{"formula": "GaAl4P2As3", "sg": "I-4m2, No. 119", "xc": "DFT-LDA", "remark": "doubtful", "conduction-band effective mass [m_0]": 0.33}